Simulation summary

At the PBEsol on HSE06 geometries level, a Si vacancy with added 3 H (charge 0; spin moment 1 μB; 2.9 Å into the Si0.75Ge0.25 from the Si0.75Ge0.25/SiO2 interface at the channel's upper face; nearest its centre are H at 1.0 Å, H at 1.2 Å and H at 1.2 Å) in a stack of HfO2/SiO2 dielectric stack on the (001) surface of Si0.75Ge0.25 constrained in plane to the Si lattice constant (remark: atoms' shifts narrowly missed their lab check; one small model of the interface; the alloy is an ordered stand-in) shows an initial-state Si 2p binding-energy shift caused by the defect (one atom 2.5 Å from the defect's centre, the lower in value of 2 sorts there) of -0.32 eV, an initial-state Si 2p binding-energy shift caused by the defect (one atom 2.5 Å from the defect's centre, the higher in value of 2 sorts there) of -0.23 eV, an initial-state Si 2p binding-energy shift caused by the defect (one atom 2.6 Å from the defect's centre) of -0.14 eV, an initial-state Si 2p binding-energy shift caused by the defect (one atom 2.7 Å from the defect's centre) of -0.30 eV, an initial-state Si 2p binding-energy shift caused by the defect (mean over 2 atoms 3.8 Å from the defect's centre) of 0.01 eV and an initial-state Ge 2p binding-energy shift caused by the defect (one atom 3.8 Å from the defect's centre) of -0.01 eV.

At the RPBE level, Si substituting for Ta at the (10-11) twin boundary in WC-type TaN (one solute atom per 0.90 nm²) (remark: not checked against measurements) shows a segregation energy from a substitutional site in bulk TaN (negative if bound) (most stable site) of -1.13 eV.

At the rev-vdW-DF2 level, Al 2-mer on clean Ge(100) reconstructed p(2×2) with buckled dimers (lowest-lying isomer found, unreacted with the support) (remark: the same calculation in r2SCAN+rVV10 missed its lab check; may include a change of the surface itself; the intact adatom is only metastable) shows a binding energy per atom against isolated adatoms (positive if bound) of 0.63 eV and an energy to detach one atom as an isolated adatom of 1.26 eV.

At the r²SCAN+rVV10 level, the etch step (*CH2)2(*O)SiF + HF(g) + H2O(g) → (*CH2)2SiF2 + *OH + H2O(g) (HF breaking the Si-O back bond, with H2O as the proton's relay; CH2 in place of two of the site's O neighbours) on SiO2(101) surface in the α-cristobalite phase with a silanol number of 4.9 OH/nm² (single silanols) (simulation box with 1.63 nm² in-plane area) (remark: the saddle covers only a later part of the step; charges from the smooth valence density) shows a Bader charge of the reacting Si atom at the transition state of 3.06 e and a Bader charge of the reacting F atom at the transition state of -0.86 e.

At the r²SCAN level, a Zn atom (bonded to 4 O; 2.49 Å from the defect) (the lower in shift of 2 such) at interstitial H (charge +1; as a hydroxyl; nearest metals Zn at 2.4 Å, Zn at 2.5 Å, Zn at 2.5 Å, Ga at 3.0 Å and Zn at 3.0 Å) in a-Ga-Zn-O (cation ratio Ga:Zn = 1:1) (remark: not checked against measurements; a learned potential made the glass; without the cell's charged background, about 0.2 eV higher per unit of positive charge; with the core hole its sign may differ) shows an initial-state Zn 1s binding-energy shift (relative to its element's mean in the defect-free film) of -0.14 eV and an initial-state Zn 1s binding-energy shift (relative to the same atom without the defect) of 0.42 eV.

According to rev-vdW-DF2, the reaction cyclo[C(CH2CO)CHCHCHCH]* → cyclo[C(CH2)CHCHCHCH]* + CO* on Ir(100) has a C-C distance in the transition state (breaking bond) of 2.07 Å, a magnitude of the transition state's imaginary frequency (rigid slab) of 490 cm-1, a net Bader charge on the adsorbate in the transition state of -0.32 e and a zero-point correction to the forward barrier of -0.07 eV.

At the binary-encounter-Bethe (BEB) theory on Hartree-Fock orbitals with an ωB97M-V threshold level, gaseous Hf(SiCl3)(NMe2)3 (name: tris(dimethylamido)(trichlorosilyl)hafnium) (remark: not checked against measurements) shows a peak total electron-impact ionization cross section of 38.8 Å² and an electron energy at the peak of the ionization cross section of 74 eV.

At the r²SCAN+rVV10 level, Pd_3 on clean RuO2(110) (lowest-lying isomer found, unreacted with the support) (remark: this method missed its lab check; the slab's magnetism may be an artefact; a cluster changed between flat and heaped in this method) shows a binding energy per atom against isolated adatoms (positive if bound) of 0.55 eV, an energy to detach one atom as an isolated adatom of 1.04 eV and a binding energy per atom against free atoms (positive if bound) of 3.16 eV.

According to GGA-PBEsol, the band of the N-H stretch of weakly hydrogen-bonded NH bonded to two Si (one mode per cell) at the reacting site after the step O-H* + SiMe3(NMe2) → O-SiMe3* + HNMe2 on β-Si3N4(0001) with 6.0 OH/nm² and 6.0 NH/nm² (computational cell 1.5 nm² in area) (remark: not checked against measurements; the product may have lower forms) has an infrared intensity (per cell, field normal to the surface) of 30 km/mol.

According to GGA-PBEsol, a single adsorbed platinum atom on (111)-oriented gold strained 3% in biaxial tension (remark: the same calculation in r2SCAN+rVV10 missed its lab check on metal adatoms) has an adsorption energy from the free atom (negative if bound) of -4.672 eV.

At the r²SCAN ΔSCF on r²SCAN+rVV10 geometries level, a C atom (in C4H12NSi; bonded to 2 H, N and C; one of 2 alike) of the adsorbed product of the step Si-H* + SiH2(NEt2)2 → Si-SiH2(NEt2)* + HNEt2 on Si0.5Ge0.5(100)-(2×1):H with one H per dimer atom (adsorbed at a surface density of 0.82 × 10¹⁴ per cm²) (remark: its lab check passed, but had no case like this; one random arrangement of the alloy; the product may have lower forms) shows a core-level C 1s binding energy (from the vacuum level of the adsorbate-free surface, calibrated to one measured line) of 290.50 eV.

According to RPBE//r²SCAN+rVV10, the etch step (*C)3Si• + CH3F(g) → (*C)3SiF + CH3(g) (the dangling bond taking F from CH3F) on 4H-SiC(0001) with a single hydrogen atom chemisorbed on each first-layer Si atom (simulation box with 0.98 nm² in-plane area) (remark: r2SCAN+rVV10 missed its lab check on barriers; a barrierless path may exist; on the hexagonally stacked one of this polytype's two terraces; semilocal DFT tends to lower or remove radicals' barriers) has an activation barrier (from the adsorbed state) of 0.67 eV, a transition-state energy (relative to the separated reactants) of 0.70 eV and a reverse barrier (from the adsorbed products) of 2.10 eV.